Ba₂ScO₃F [I4mm] / DFT-HSE06 / theoretical E_g^dir 5.25 eV
BaSr₄CaO₆ [P3m1] / DFT-HSE06 / theoretical E_g^dir 4.29 eV / density ρ 5.03 g/cc / energy above the convex hull of competing phases 32 meV atom⁻¹